When CsBeP [P63/mmc] is calculated with r2SCAN, the formation energy is -0.46 eV/atom. We ran PBEsol on the (301) surface of Zr3P [Pnma] and found that its work function is 3.53 eV. When NH₄Lu₂Be₂F₁₁ [#173] is calculated with r2SCAN, the magnetic moment is 0.00 μB/atom. We ran r2SCAN+rVV10 on fcc Pt(111) on cubic ZnS(111)B, coincidence cell 4 and found that its shortest distance across is 2.38 Å.